Computed values

formula & symmetry & functional & bare plasma frequency ωpl [eV] & vF,rms [×10⁵ m/s] & ρ0λ product [×10⁻¹⁶ Ω m²] & lowest free-carrier plasma energy [eV] & largest principal plasma frequency [eV] & product of resistivity and electron mean free path along the most favourable axis [×10⁻¹⁶ Ω m²] \\
\hline
As3W2 & C2/m, No. 12 & r2SCAN & 2.38 & 3.33 & 30.6 & 2.09 & 2.66 & 25.2 \\